Calculated properties

compound  symmetry  system  theory  result  measured
PdNi₃SiGe₃  Pm, No. 6  -  vdW-DF-cx  electronic DOS in a window of about ±0.2 eV centered on the Fermi energy 0.312 states/eV per atom  -
ZrWMo₂N₄  P3̄m1, No. 164  -  RPBE  electronic DOS in a window of about ±0.2 eV centered on the Fermi energy 0.378 states/eV per atom  -
CsCl-type AuZn  -  under an applied pressure of 12 GPa  PBEsol  electronic DOS in a window of about ±0.2 eV centered on the Fermi energy 0.224 states/eV per atom; Fermi-surface average of vF 14.87 10⁵ m/s; melting point 1236 K  AuZn (Pm-3m) at ambient pressure: melting point = 760 °C
AgZn₂OH₃  P4/mmm, No. 123  -  PBEsol  electronic DOS in a window of about ±0.2 eV centered on the Fermi energy 0.114 states/eV per atom  -